Calculated properties

Formula  Symmetry  System  Theory  Remark  Result
orthorhombic hafnium oxide  Pca2₁, #29  Ru_Hf  r²SCAN with HSE06 band edges  -  emission width at 300 K (electron capture at charge 0) 0.62 eV
monoclinic MgCdO₂  Cm, #8  Cl_O, 2a position (0.31, 0, 0.46), optimal growth conditions for forming this defect  r²SCAN with HSE06 band edges  further charges may be stable  formation energy with Fermi level at valence band top (charge 0) 0.83 eV
tetragonal FeNiPt₄Ga₂  P4/mmm, #123  -  r²SCAN + spin-orbit coupling  -  orbital moments (spins along c, Fe) 0.018 μB; orbital moments (spins along a, Fe) 0.048 μB; orbital moments (spins along a, Ni) 0.018 μB
tetragonal Ba₃Sn₂O₇  I4/mmm, #139  Baᵢ, growth conditions most conducive to defect formation  r²SCAN with HSE06 band edges  further charges may be stable  formation energy with Fermi level in mid gap 2.97 eV
tetragonal Y₄AuZn₃  P4/mmm, #123  Mössbauer signal from 197Au nuclei  r2SCAN meta-GGA  -  quadrupole splitting (Au) -0.93 mm/s; field gradient Vzz (Au) -8.75 ×10²¹ V/m²; field gradient's asymmetry (Au) 0.00
a-Sc₀.₈Ga₀.₂O₁.₅/InAlAs₂ interface  -  -  r2SCAN meta-GGA  a learned potential made the glass; this method failed its lab check  insulator density 3.927 g/cm³; insulator's optical permittivity 4.002
Tb2Ti2O7  Fd-3m  -  r2SCAN meta-GGA  -  electron polaron mass 2.2 m_e
monoclinic MnFe₂SnC  C2/m, #12  -  r²SCAN + spin-orbit coupling  -  orbital moments (spins along b, Mn) 0.023 μB; orbital moments (spins along [1 0 0.23], Mn) 0.017 μB; orbital moments (spins along [1 0 0.23], Fe) 0.061 μB
C15 ThRu₂  -  -  r2SCAN meta-GGA  -  Curie Weiss temperature 73 K
orthorhombic ZrMn₂CP  Cmcm, #63  -  r²SCAN + spin-orbit coupling  -  magnetic anisotropy constant 0.55 MJ/m³; magnetic anisotropy energy 0.11 meV per magnetic atom
orthorhombic V₅Fe₆Al  Immm, #71  -  r²SCAN + spin-orbit coupling  -  magnetic anisotropy constant 0.029 MJ/m³; magnetic anisotropy energy 0.0025 meV per magnetic atom
tetragonal Ba₃Zn  P4/mmm, #123  -  r2SCAN meta-GGA  -  volume 49.4 Å³/atom
Fm-3m PbSe(110) on Ia-3 Dy2O3(110)  -  -  r²SCAN+rVV10 with HSE06 band edges  4f levels left out; this method missed its lab check  conduction offset (film less substrate) -2.97 eV
monoclinic AgZnInSe₃  Cm, #8  Mn_Zn, growth conditions most conducive to defect formation  r²SCAN+rVV10 with HSE06 band edges  -  formation energy with Fermi level at valence band top (charge +1) 0.51 eV; formation energy with Fermi level at valence band top (charge 0) 0.08 eV
orthorhombic vanadium pentoxide  Pnma, #62  Nb_V, 4c site at fractional coordinates (0.37, 0.25, 0.02), chemical potentials from the compound's predicted decomposition products  r²SCAN+rVV10 with HSE06 band edges  -  formation energy with Fermi level at valence band top (charge 0) 0.87 eV
Ca3Mg7Al2  R-3m  -  r2SCAN meta-GGA  -  universal anisotropy index 1.8
I-42d ZnSnP2(101) on I-42d CuInS2(101), fit 2  -  -  r²SCAN+rVV10  -  interface dipole -0.28 eV
orthorhombic SrIrSb  Pnma, #62  -  r2SCAN meta-GGA  -  field gradient Vzz (Ir) 16.8 ×10²¹ V/m²; field gradient's asymmetry (Ir) 0.19
Ca3AuGe3  C2/m  197Au Mössbauer spectrum  r2SCAN meta-GGA  -  quadrupole splitting (Au) 3.21 mm/s; field gradient Vzz (Au) 30.2 ×10²¹ V/m²; field gradient's asymmetry (Au) 0.13
monoclinic Li₂NiO₃  C2/m, #12  -  r²SCAN+U  -  electron polaron mass 2.8 m_e; hole polaron mass 3.9 m_e
orthorhombic Cu₂ZnSiTe₂Se₂  Fmm2, #42  -  r2SCAN meta-GGA  -  rms displacement at 298 K (Si, a) 0.095 Å; rms displacement at 298 K (Si, b) 0.092 Å; rms displacement at 298 K (Si, c) 0.090 Å; rms displacement at 298 K (Te, a) 0.102 Å; rms displacement at 298 K (Te, b) 0.094 Å; rms displacement at 298 K (Te, c) 0.095 Å
triclinic KRuBr₅  P-1, #2  -  r²SCAN+rVV10 shifted to the HSE06 gap  -  refractive index at 589 nm (at 11° from c) 3.01; refractive index at 589 nm (nearly perpendicular to the ac plane) 3.41; refractive index at 589 nm (at 9° from a) 3.95
tetragonal Ir₂ZnGa₂  P4/mbm, #127  Mössbauer signal from 193Ir nuclei  r2SCAN meta-GGA  -  quadrupole splitting (Ir) -2.39 mm/s; field gradient Vzz (Ir) -14.6 ×10²¹ V/m²; field gradient's asymmetry (Ir) 0.62
tetragonal Ca₂ZnN₂  I4/mmm, #139  Caᵢ  r²SCAN with HSE06 band edges  further charges may be stable  transition level below conduction band (+1/0) 0.30 eV
orthorhombic Bi₂O₂(SeO₄)  Ccce, #68  La_Bi, in equilibrium with the host's decomposition products  r²SCAN with HSE06 band edges  -  formation energy with Fermi level in mid gap 0.15 eV
h-BN  P63/mmc  C on N's site next to a vacancy of N  r2SCAN meta-GGA  -  binding energy (positive if they attract) (C_N(-1) + v_N(-1) → C_N–v_N(-2)) -0.49 eV
tetragonal MnRh₆Ir  P4/mmm, #123  -  r2SCAN meta-GGA  -  quadrupole coupling size (Ir) 105 MHz; highest NQR line (Ir) 53.4 MHz
orthorhombic V₂MnGa  Immm, #71  -  r²SCAN + spin-orbit coupling  -  magnetic anisotropy constant 0.22 MJ/m³; magnetic anisotropy energy 0.025 meV per magnetic atom
triclinic C₁₅H₉BrN₂O  P-1, #2  -  r²SCAN+rVV10 shifted to the HSE06 gap  -  Abbe number 7.3
rhombohedral Mg₃HfFe₈  R3m, #160  -  r²SCAN + spin-orbit coupling  -  magnetic anisotropy constant 0.093 MJ/m³; magnetic anisotropy energy 0.012 meV per magnetic atom
tetragonal SrZrTaIr₂  I-4m2, #119  -  r2SCAN meta-GGA  -  field gradient Vzz (Ir) -24.7 ×10²¹ V/m²; field gradient's asymmetry (Ir) 0.43; quadrupole coupling size (Ir) 487 MHz; highest NQR line (Ir) 251 MHz
hexagonal BaLaPt₈B₂  P6/mmm, #191  -  r2SCAN meta-GGA  -  field gradient Vzz (B) -0.27 ×10²¹ V/m²; quadrupole coupling size (B) 0.263 MHz; highest NQR line (B) 0.132 MHz